Computed values

At the CCSD(T)//ωB97X-D3(BJ) level, dissociative ionization of gas-phase SeCl(NCO) by electron impact to give Se(NCO)⁺ + Cl + 2e⁻ (remark: not checked against measurements) shows a thermochemical threshold E_th(0 K) of 11.55 eV.

At the ωB97M-V//ωB97X-D3(BJ) level, the gas-phase dissociative electron attachment e⁻ + tBu-dad → (CH3)3CNCHCNC(CH3)3 + H⁻ (parent molecule: 1,4-di-tert-butyl-1,4-diazabutadiene) (remark: not checked against measurements) shows a thermochemical threshold E_th(0 K) of 3.22 eV.

At the ωB97M-V//ωB97X-D3(BJ) level, the gas-phase ion-pair formation e⁻ + AsHEt → AsEt⁺ + H⁻ + e⁻ (remark: not checked against measurements) shows a thermochemical threshold E_th(0 K) of 10.48 eV.

At the B2GP-PLYP-D3(BJ)//ωB97X-D3(BJ) level, the gas-phase dissociative ionization e⁻ + AlMe3(OMe2) → AlMe3 + Me2O⁺ + 2 e⁻ (remark: not checked against measurements) shows a thermochemical threshold E_th(0 K) of 10.67 eV.

According to r2SCAN-D4//ωB97X-D3(BJ), the gas-phase dissociative ionization e⁻ + Ru(EtCp)Me(CO) → Ru(EtCp)(CO) + CH3⁺ + 2 e⁻ (remark: not checked against measurements) has a thermochemical threshold E_th(0 K) of 12.55 eV.

At the B2GP-PLYP-D3(BJ)//ωB97X-D3(BJ) level, the gas-phase dissociative ionization e⁻ + AlMe(SiH3) → Al(SiH3) + CH3⁺ + 2 e⁻ (remark: not checked against measurements) shows a thermochemical threshold E_th(0 K) of 11.83 eV.

According to r2SCAN-D4//ωB97X-D3(BJ), the gas-phase dissociative ionization e⁻ + B(tBu)Cl2 → BCl2 + tBu⁺ + 2 e⁻ (remark: not checked against measurements) has a thermochemical threshold E_th(0 K) of 10.44 eV.

At the B2GP-PLYP-D3(BJ)//ωB97X-D3(BJ) level, the gas-phase dissociative ionization e⁻ + GaHCl2 → GaHCl + Cl⁺ + 2 e⁻ (remark: not checked against measurements) shows a thermochemical threshold E_th(0 K) of 17.20 eV.

According to ωB97M-V//ωB97X-D3(BJ), the gas-phase dissociative ionization e⁻ + Co(CO)2(NO)(CNMe) → Co(CO)2(CNMe)⁺ + NO + 2 e⁻ (CNMe: methyl isocyanide) (remark: not checked against measurements; far from the other functionals; spin-contaminated) has a thermochemical threshold E_th(0 K) of 7.46 eV.

According to r2SCAN-D4//ωB97X-D3(BJ), the gas-phase ion-pair formation e⁻ + TiCl3(OAc) → TiCl2(OAc)⁺ + Cl⁻ + e⁻ (remark: not checked against measurements) has a thermochemical threshold E_th(0 K) of 7.62 eV.

According to B2GP-PLYP-D3(BJ)//ωB97X-D3(BJ), the gas-phase dissociative electron attachment e⁻ + CH3CO → CMe + O⁻ (parent molecule: acetyl radical) (remark: not checked against measurements) has a thermochemical threshold E_th(0 K) of 6.43 eV.

According to PBE0-D3(BJ)//ωB97X-D3(BJ), the gas-phase dissociative electron attachment e⁻ + Mo(O)EtCl → Mo(O)Et + Cl⁻ (remark: not checked against measurements; a ground state's spin is unsure) has a thermochemical threshold E_th(0 K) of 1.00 eV.

According to B2GP-PLYP-D3(BJ)//ωB97X-D3(BJ), the gas-phase dissociative ionization e⁻ + RhCp(C2Me2)(CO) → RhCp(CO)⁺ + MeC≡CMe + 2 e⁻ (C2Me2: 2-butyne) (remark: not checked against measurements) has a thermochemical threshold E_th(0 K) of 8.96 eV.

According to B2GP-PLYP-D3(BJ)//ωB97X-D3(BJ), dissociative electron attachment to gas-phase CH2Br2 yielding H⁻ and CHBr2 (remark: not checked against measurements) has a thermochemical threshold E_th(0 K) of 3.53 eV.

According to r2SCAN-D4//ωB97X-D3(BJ), the gas-phase dissociative ionization e⁻ + PH2I → PHI + H⁺ + 2 e⁻ (remark: not checked against measurements) has a thermochemical threshold E_th(0 K) of 16.71 eV.

At the CCSD(T)//ωB97X-D3(BJ) level, the gas-phase dissociative ionization e⁻ + InMe(vinyl) → InMe + C2H3⁺ + 2 e⁻ (remark: not checked against measurements) shows a thermochemical threshold E_th(0 K) of 10.02 eV.